Calculated properties

r2SCAN+U+rVV10 predicts that monoclinic Ca2Ni3O8 (C2/m) has a bulk modulus of 151 GPa. r²SCAN gives hexagonal magnesium sulfide (P63/mmc) a bulk modulus of 80 GPa. Measurements on MgS (Fm-3m) find a bulk modulus of 78.9 GPa. r²SCAN predicts that Zr5ZnSb3 (P63/mcm) has a bulk modulus of 122 GPa. r²SCAN predicts that cubic Mg3ZnS4 (P-43m) has a bulk modulus of 64 GPa. r2SCAN+U+rVV10 predicts that MoB2O6 (P21) has a bulk modulus of 32 GPa. r²SCAN predicts that monoclinic MnFeSi2 (P21) has a bulk modulus of 193 GPa. r²SCAN gives rhombohedral La2ThO5 (R-3m) a bulk modulus of 140 GPa. r2SCAN+U gives monoclinic Li4Cr2Si3O10 (C2/c) a bulk modulus of 80 GPa. r2SCAN+rVV10 gives BeS2O7 (P-421m) a bulk modulus of 39 GPa. r²SCAN gives orthorhombic Zn5O4S (Cmc21) a bulk modulus of 129 GPa. r2SCAN+rVV10 gives Nb3V (Fm-3m) a bulk modulus of 160 GPa. r²SCAN gives hexagonal Ta5Si3B (P63/mcm) a bulk modulus of 235 GPa. r2SCAN+rVV10 predicts that monoclinic Cs2LiMgAsTe (P21/m) has a bulk modulus of 22 GPa. r2SCAN+rVV10 gives orthorhombic Rb2CdO2 (Pbcn) a bulk modulus of 46 GPa. r²SCAN predicts that monoclinic B2SO6 (P21/c) has a bulk modulus of 28 GPa. r²SCAN gives orthorhombic La2Ru3Ge5 (Ibam) a bulk modulus of 138 GPa.